{"compound": "Ba2TeH2", "space_group": "I4/mmm", "method": "DD-r2SCANH", "calculated VBM–CBM gap [eV]": 3.00}